{"compound": "NbAlN2", "space_group": "No. 164", "system": "(0001) plane strained biaxially by -1.2%", "method": "DFT-LDA", "volume [Å³/atom]": 9}
{"compound": "HfZr4V2N7", "space_group": "No. 8", "system": "(001) plane strained biaxially by +2%", "method": "DFT (PBEsol)", "lattice constant a [Å]": 10.58, "lattice constant b [Å]": 3.191, "lattice constant c [Å]": 9.314, "density [g/cm³]": 7.904, "mean distance to the nearest neighbour [Å]": 2.150, "shortest distance from Hf to its first shell of neighbours [Å]": 2.150}
{"compound": "HfTiVN3", "space_group": "No. 164", "system": "ordered P-3m1 structure with 0% unlike-atom pairs", "method": "DFT (PBE)", "remark": "doubtful: it includes the strain energy of another functional's geometry", "energy relative to the P3m1 order [meV/atom]": 5.165}
{"compound": "ordered Sc0.75In0.25N", "space_group": "No. 123", "method": "DFT (PBE)", "remark": "doubtful: it includes the strain energy of another functional's geometry", "formation energy [eV/atom]": -1.3}
{"compound": "TaZrN2", "space_group": "No. 156", "system": "external pressure of 6 GPa", "method": "DFT (PBE)", "density of states within about 0.2 eV of the Fermi level [states/eV per atom]": 0.715, "mean Fermi velocity [10⁵ m/s]": 2.907}
{"compound": "AgGaCl2Br2", "space_group": "C2/m", "method": "HSE06@PBE", "calculated band gap [eV]": 2.3}
{"compound": "Ge5Si7", "space_group": "No. 156", "method": "vdW-DF-cx", "remark": "doubtful: it includes the strain energy of another functional's geometry", "formation energy [eV/atom]": 0.0}
{"compound": "TiVSe2Te2", "system": "2D sheet, under an in-plane biaxial strain of -1%", "method": "DFT (PBE)", "density of states within about 0.2 eV of the Fermi level [states/eV per atom]": 0.546, "spin polarisation near the Fermi level [%]": 35.32, "largest spin moment on one atom [μB]": 1.113}
{"compound": "SnBr2", "system": "sheet", "method": "MS2", "ionization energy [eV]": 6.5}
{"compound": "AgAl", "space_group": "No. 166", "system": "optimized from the CuPt prototype", "method": "EAM (force field)", "remark": "doubtful: it relaxed to a cell whose proportions differ from the given one's by over 8%", "energy relative to the Cmmm structure [meV/atom]": -26.73}
{"compound": "ordered Ge0.3Si0.7", "space_group": "No. 8", "method": "DFT-LDA", "shortest distance from Si to its first shell of neighbours [Å]": 2.336, "longest distance from Si to its first shell of neighbours [Å]": 2.382}
{"compound": "Al3B5N8", "space_group": "Cm", "system": "+2% uniaxial strain along [100]", "method": "DFT (r2SCAN)", "energy relative to the unstrained cell [meV/atom]": 4.500, "uniaxial stress, positive in tension [GPa]": 9.832}
{"compound": "barium fluorohydride", "space_group": "No. 216", "method": "SevenNet-l3i5 (machine-learned potential)", "shear modulus (Hill average) [GPa]": 21.89, "Young's modulus (Hill average) [GPa]": 55.14, "elastic constant C11 [GPa]": 66.57, "elastic constant C12 [GPa]": 24.07, "elastic constant C44 [GPa]": 22.33, "Poisson's ratio (Hill average)": 0.260}
{"compound": "ordered Cd0.75Zn0.25S0.5Se0.5", "space_group": "No. 35", "method": "DFT (PBEsol)", "mean electron effective mass [m_e]": 0.09}
{"compound": "CoPt2Ni", "space_group": "No. 8", "system": "uniaxial strain ε = -1% along [100]", "method": "PET-OMat-S (machine-learned potential)", "energy relative to the unstrained cell [meV/atom]": 1.023, "uniaxial stress, positive in tension [GPa]": -2.473}
{"compound": "CaMgRb2F6", "space_group": "Fm-3m", "system": "+0.5% uniaxial strain along [001]", "method": "PET-OMat-S (machine-learned potential)", "energy relative to the unstrained cell [meV/atom]": 0.106, "uniaxial stress, positive in tension [GPa]": 0.434}